{"compound": "AlH3(N(CH3)3) adsorbed on Al/Ir-terminated IrAl(110) precovered with 2.9 PF3 per nm²", "system": "1.02 nm² cell", "method": "rev-vdW-DF2", "remark": "a bond is so stretched that an adsorbate may be little more than its pieces; it may split as it lands", "shortest Al–Ir bond length between adsorbate and surface [Å]": 2.48, "shortest bond from adsorbate Al to surface Al [Å]": 2.67, "shortest H–Ir bond length between adsorbate and surface [Å]": 1.64, "intramolecular Al–N bond length of the adsorbed species [Å]": 2.02, "longest intra-adsorbate C-N bond length [Å]": 1.49, "longest intra-adsorbate Al-H bond length [Å]": 1.96}